compound	symmetry	case	functional	remark	result
HfAuN	Pmmn	-	PBEsol	-	V/N 15.6 Å³ per atom
HfGeS	P4/nmm	(100) surface, 7.2 Å film	HSE06	doubtful: it includes the strain energy of another functional's geometry	surface formation energy 1.18 J/m2
Hf2MoPtSi2	Pmc21, No. 26	-	r2SCAN+SOC	-	V/N 16.3 Å³ per atom
SrGa5	P6/mmm, No. 191	-	PET-OMat-S (machine-learned potential)	-	ΔE_f -0.25 eV atom⁻¹
ZrSnS3Se	Pmn21, No. 31	ultrathin sheet, layer count 3	rMS-RPBEl	doubtful	IP 6.23 eV
L10 MnPd	P4/mmm	Pb substituting for Mn, 1 in 16	r2SCAN	-	DOS near E_F (about ±0.4 eV) 0.333 states/eV per atom; spin polarization near the Fermi level -0.67 %; total spin moment m_s of the cell 4.277 Bohr magnetons; maximum site-projected spin moment 4.281 Bohr magnetons
Cs4TeHI	I4mm, No. 107	-	PET-OMat-S (machine-learned potential)	without LO-TO splitting	top zone-centre optical mode 554 cm^-1
Ga2Te5	Cmc21	-	LDA	doubtful: it includes the strain energy of another functional's geometry	ΔE_f -0.18 eV atom⁻¹